HfTe [P4/nmm]
functional: HSE06
calculated band gap: 0.00 eV